Simulation summary

When a nanosheet of ordered H2Mg0.5Cd0.5O2 (biaxial in-plane strain ε = +2%) is calculated with DFT-PBEsol, the valence band maximum below the vacuum level is 4.2 eV. When CaMg2Pb (P4/mmm) is calculated with DFT-PBEsol, the formation energy from the elements is -0.1 eV atom⁻¹. When Re2MoO9 (P4/mmm) is calculated with DFT-r2SCAN, the density of states N(E) averaged over approximately E_F ± 0.4 eV is 0.169 states/eV per atom. When monoclinic gallium sesquisulfide is calculated with DFT-PBEsol, the lowest optical-branch frequency at the BZ center (negative for an imaginary mode) is 67.86 1/cm, the mean electronic dielectric constant ε_∞ is 6.295 and the isotropically averaged refractive index n(λ → ∞) is 2.509. When Ga2S3 (γ, F-43m) is measured, the electronic permittivity is 5.8 (298 K, infrared reflectivity). We ran DFT-PBE on w-indium(III) nitride (-1.5% axial strain in the [0001] direction) and found that its E(ε) − E(0) is 1.896 meV atom⁻¹ and its uniaxial tensile stress (negative in compression) is -2.418 GPa. When ordered Ga0.5Al0.5P (Cm) (-1.2% axial strain in the [010] direction) is calculated with GFN1-xTB (tight binding), the E(ε) − E(0) is 1.048 meV atom⁻¹ and the uniaxial tensile stress (negative in compression) is -1.284 GPa. When ordered Zr0.125Ti0.875Si (Pmmm) is calculated with DFT-PBE, the density of states N(E) averaged over approximately E_F ± 0.4 eV is 0.608 states/eV per atom. When Mg2Sn3O5 (Imm2) is calculated with DFT-PBEsol, the volumetric mass density is 4.962 g cm⁻³, the average nearest-neighbor distance is 1.998 Å, the a-axis length is 3.250 Å, the b is 18.82 Å, the cell length c is 5.305 Å and the average of the 4 shortest interatomic distances from the Sn site is 2.458 Å. We ran MACE-MPA-0 (machine-learned potential) on Cd4MgTe5 (Imm2) (remark: without LO-TO splitting) and found that its highest phonon wavenumber at q = 0 (without LO–TO splitting) is 225 1/cm. When hexagonal hafnium diboride ((0001) plane strained biaxially by +2.4%) is calculated with DFT (LDA) (remark: without LO-TO splitting), the highest phonon wavenumber at q = 0 (without LO–TO splitting) is 757 1/cm. We ran PET-OMat-S (machine-learned potential) on TaSbO5 (I4mm) and found that its atomic volume is 19 Å^3/atom. We ran PET-OMat-S (machine-learned potential) on CuGeSTe (R3m) and found that its lowest optical-branch frequency at the BZ center (negative for an imaginary mode) is 55.54 1/cm. When Al4P3Sb (Cm) (+2.4% shear strain between [010] and [001]) is calculated with LAK (remark: doubtful), the directionally averaged hole effective mass (harmonic mean) is 0.312 m₀. We ran DFT-PBEsol on Ga4AlN2Sb3 (R3m) and found that its atomic volume is 21 Å^3/atom. When Pb2FeCoO6 (Fm-3m) is calculated with vdW-DF-cx, the density of states N(E) averaged over approximately E_F ± 0.2 eV is 0.592 states/eV per atom, the spin polarisation near the Fermi level is -9.86 % and the maximum local spin moment is 2.590 μ_B. We ran DFT (LDA) on ordered Hf0.2Zr0.8O2 (I4/m) ((001) plane strained biaxially by +0.75%) and found that its directionally averaged hole effective mass (harmonic mean) is 0.694 m₀. We ran MACE-MPA-0+D3(BJ) (machine-learned potential) on ordered MoS1.75Se0.25 (Cm) and found that its lowest optical-branch frequency at the BZ center (negative for an imaginary mode) is 25.10 1/cm. When HgMg2SeTe2 (P3m1) ((0001) plane strained biaxially by -1.2%) is calculated with PBE+D3(BJ), the atomic volume is 31 Å^3/atom. We ran DFT-PBEsol on K2ClBr (C2/m) and found that its static k value is 5. We ran DFT-PBE on Pb2ZrTiO6 (R3m) and found that its computed direct band gap is 2.803 eV. We ran DFT-PBE on ordered Hg0.125Zn0.875Se0.125Te0.875 (Pm) and found that its CBM effective mass is 0.07 m₀. We ran DFT (LDA) on a nanosheet of LuTe3 (lutetium tritelluride) (in the unit cell of YTe3) and found that its density of states N(E) averaged over approximately E_F ± 0.2 eV is 0.267 states/eV per atom. When GaAlN2 (Pm) (+1.2% biaxial strain in the (010) plane) is calculated with DFT-PBEsol, the computed bandgap is 2.7 eV. We ran PET-OMAD-S (machine-learned potential) on ordered Ta0.5Nb0.5P (P-6m2) and found that its elastic stiffness constant C44 is 94.12 GPa, its VRH Poisson's ratio is 0.366, its v_L (polycrystal) is 5.258 km/s, its speed of sound (shear waves, polycrystal) is 2.419 km/s and its Debye temperature from elastic constants is 324.4 K.